Crystal & Symmetry & Theory & Result \\
\hline
Rh6ULi5 & Cmmm, orthorhombic & r2SCAN & ε_2 at 0.5 eV excluding the intraband (Drude) term 71; ε_2 at 0.75 eV excluding the intraband (Drude) term 51; ε_2 at 1 eV excluding the intraband (Drude) term 36; ε_2 at 1.25 eV excluding the intraband (Drude) term 31; ε_2 at 1.5 eV excluding the intraband (Drude) term 26; ε_2 at 2 eV excluding the intraband (Drude) term 24 \\
AlHf3 & P63/mmc, hexagonal & r2SCAN & ε_2 at 3 eV excluding the intraband (Drude) term 19; ε_2 at 5 eV excluding the intraband (Drude) term 7.5 \\